Calculated properties

According to PBEsol on HSE06 geometries, Au on Si's site next to interstitial F in diamond cubic Si (Fd-3m) (charge +1, spin 1/2, about Cs symmetry, nucleus: Si with 4 Si at 2.34 to 2.35 Å, 3.72 Å from the atom with the most spin) has a spin density integrated over the atom's Voronoi cell of 0.049 electrons.